Calculated properties

* In₆SbPTe₄ in C2/m: PBEsol (remark: without LO-TO splitting) maximum zone-center phonon frequency (no LO-TO splitting) 202 cm^-1
* ordered W₀.₅Mo₀.₅Si in P6̄m2: BEEF-vdW (remark: without LO-TO splitting) maximum zone-center phonon frequency (no LO-TO splitting) 432 cm^-1
* Nb2MoAlC2 in P63mc: PET-OMAD-S (machine-learned potential) (remark: without LO-TO splitting) maximum zone-center phonon frequency (no LO-TO splitting) 638 cm^-1
* CdThF6 in Fm-3m: PET-MAD-S 1.6 (machine-learned potential) (remark: without LO-TO splitting) maximum zone-center phonon frequency (no LO-TO splitting) 611 cm^-1
* TaRh₂ in Cmcm: r2SCAN (remark: without LO-TO splitting) maximum zone-center phonon frequency (no LO-TO splitting) 228 cm^-1
* Hf₂ZrSnSe₈ in P3m1, shear strain of +3.6% between the [112̄0] and [0001] directions: rVV10 (remark: without LO-TO splitting) maximum zone-center phonon frequency (no LO-TO splitting) 245 cm^-1
* CsRb₂KH₄ in P4/mmm, biaxial ε_∥ = -4.5%, (001) plane: HSE06 (remark: without LO-TO splitting) maximum zone-center phonon frequency (no LO-TO splitting) 743 cm^-1
* BaIr₂Ni in R3m: r2SCAN (remark: without LO-TO splitting) maximum zone-center phonon frequency (no LO-TO splitting) 235 cm^-1
* lithium zinc nitride in F4̄3m: LDA (remark: without LO-TO splitting) maximum zone-center phonon frequency (no LO-TO splitting) 506 cm^-1
* LaAg5 in F-43m: vdW-DF-cx (remark: without LO-TO splitting) maximum zone-center phonon frequency (no LO-TO splitting) 265 cm^-1
* Cd₄S₂SeTe in R3m, +1.5% [11̄00] uniaxial strain, lateral dimensions fixed: PBEsol (remark: without LO-TO splitting) maximum zone-center phonon frequency (no LO-TO splitting) 281 cm^-1
* Rb₂MgCdF₆ in Fm3̄m: PBEsol (remark: without LO-TO splitting) maximum zone-center phonon frequency (no LO-TO splitting) 486 cm^-1